First-principles data

Crystal; Symmetry; Case; Method; Remark; Ionization potential [eV]
BeLiN (001) surface; P21/c; d_slab = 4.7 Å; PBEsol; -; 5.0
SbSeCl; P63mc; sheet, 3 layers; r2SCAN+D3(BJ); doubtful; 6.8
Cd2Zn3Se5; I-4m2; (100) surface, 8.2 Å film; r2SCAN+D3(BJ)-ATM; -; 5.9
BeNaP (100) surface; P4/nmm; d_slab = 7.5 Å; PBEsol; -; 3.6
InSbTe2; R3m; (11-20) surface, 6.4 Å film; HSE06; -; 4.4
Br2Li4O (100) surface; I4/mmm; d_slab = 3.9 Å; r²SCAN; -; 5.9
MoO2 (111) surface; Fm-3m; d_slab = 8.5 Å; HSE06; -; 6.1
ordered Hf0.5Ti0.5S2; C2/m; 2D form, 3 ML; r2SCAN+rVV10; -; 6.4
PS4Sc; -; 2D form; optPBE-vdW; -; 6.7
Cu2HgSSe3Si (010) surface; Cm; d_slab = 12.0 Å; MS-PBEl; -; 5.4
Cl3FrTl; -; (110)-oriented slab, ~8 Å thick, outermost Cl replaced by Br; HSE06; -; 7.0
Hf2Se6Sn; -; vanadium dopant on a Sn site in a sheet, 1/4 substitution; r²SCAN; -; 6.0
O4SnZr (001) surface; C2/c; d_slab = 3.8 Å; r2SCAN+rVV10; -; 7.0
Sr3PbTe4; P4/mmm; (110) surface, 13.1 Å film; r²SCAN; -; 4.8
Hf2TiS4Se2; -; neutral Se-on-S antisite (next to 2 Hf and 1 Ti) in a sheet, 27-atom cell; PBEsol; -; 5.6
Si5Sn2 (001) surface; C2/m; hydrogen-terminated film, 9.2 Å thick; r²SCAN; -; 4.7